Calculated properties

Co3Al (Fm-3m) was studied in RPA@PBEsol (remark: doubtful: it includes the strain energy of another functional's geometry), where its ΔE$_{f}$ equals -0.19 eV per atom.
IrNi4 (I4/m) was studied in DFT-PBEsol, where its ΔE$_{f}$ equals 0.01 eV per atom.